Calculated properties

Compound & Space group & System & Theory & Remark & Result \\
\hline
Cu$_{2}$BeSiTe$_{4}$ & I-42m, #121 & nonmagnetic calculation & DFT-r2SCAN & - & volume per atom 25.1 Å³ per atom \\
PtGeS & Pca2$_{1}$, #29 & - & G₀W₀@r2SCAN (with r2SCAN's spin-orbit coupling added) & - & calculated lowest direct energy gap at the G0W0 level including spin–orbit interaction 1.99 eV; calculated E$_{g}$,dir − E$_{g}$ (G0W0+SOC) 0.56 eV \\
Ti3Ta3N & Fd-3m & - & DFT-r2SCAN & - & elongation of the crystal's equilibrium form 1; flatness of the equilibrium crystal habit 1; weighted surface energy of the Wulff shape 1.73 J/m^2; 5 nm particle formation energy -0.099 eV per atom; Wadell sphericity of the Wulff polyhedron 0.97 \\
AlGeTe$_{3}$ & P-31m, #162 & - & r2SCAN+D4 & - & sliding barrier ΔE$_{slide}$ 1.43 meV/Å² \\
ErNi4P2 & P42/mnm & - & DFT-r2SCAN & - & G-modulus 85 GPa; Young's modulus E 222 GPa \\
La$_{3}$AlC$_{3}$ & Pmma, #51 & - & r2SCAN+rVV10 & - & bulk modulus K 66 GPa \\
Fe$_{13}$Ni$_{3}$ & Amm2, #38 & - & DFT-r2SCAN & - & bulk modulus K 182 GPa \\
BaCeI$_{6}$ & P-31c, #163 & - & r2SCAN+rVV10 & - & net magnetic moment μ 0.00 μ_B/atom \\
ordered PbSe$_{0.25}$S$_{0.75}$ & R-3m, #166 & - & DFT-r2SCAN & - & G-modulus 31 GPa; Young's modulus E 79 GPa \\
Na$_{2}$CoGaO$_{4}$ & R-3m, #166 & - & r2SCAN+U & - & bulk modulus K 148 GPa \\
C2F6 & C2/m & interstitial Cl & the study of a defect (r2SCAN+rVV10, against HSE06's band edges) & - & defect formation energy at mid-gap under the most favorable growth conditions 3.31 eV; formation energy of the interstitial with the Fermi level at midgap, referenced to the pure element 2.11 eV \\
SrLaGa$_{4}$(0001) & P6/mmm, #191 & - & learned potential, on a structure that it relaxed and DFT didn't & - & nitrogen adsorption energy predicted by a machine-learning interatomic potential on a structure optimised by the potential rather than by DFT -0.69 eV \\
Pb$_{3}$TiO$_{5}$ & P2$_{1}$/m, #11 & - & DFT-HSE06 & - & calculated band gap E$_{g}$ 2.84 eV \\
LaTeI & Pmmn & (013) surface & DFT-r2SCAN & - & surface energy 0.12 J/m^2 \\
Y$_{3}$IrO$_{6}$ & R-3, #148 & Ir-site Co (CoIr) & r2SCAN, against HSE06's band edges & - & donor level below the CBM 3.26 eV; acceptor ionization energy 0.92 eV; deepest defect level measured from the nearest band edge 1.37 eV \\
CoNiSi(210) & Pnma, #62 & - & DFT-r2SCAN & - & DFT-r2SCAN adsorption energy of atomic fluorine -1.059 eV \\
Cu2As2O7 & C2/c & - & DFT-r2SCAN & - & G-modulus 38 GPa; Young's modulus E 97 GPa \\
Zr3Zn & I4/mmm & - & DFT-r2SCAN & - & net magnetic moment μ 0.00 μ_B/atom \\
Ni$_{7}$GaAs$_{2}$ & I4/mmm, #139 & - & DFT-r2SCAN & - & volume per atom 12.3 Å³ per atom \\
Li$_{2}$BaPt$_{3}$(10-11) & P6/mmm, #191 & - & DFT-r2SCAN & - & surface energy 0.99 J/m^2 \\
zinc-blende BeS & F-43m, #216 & - & DFT-HSE06 & - & calculated min. direct gap 6.79 eV \\
CrP2O7 & P21 & (012) surface & r2SCAN+U+rVV10 & may be polar & surface energy 1.01 J/m^2 \\
PtB & R-3m & - & r2SCAN+D4 & - & net magnetic moment μ 0.00 μ_B/atom \\
V$_{7}$Ge & Pm-3, #200 & - & DFT-PBEsol & - & calculated band gap E$_{g}$ 0.00 eV \\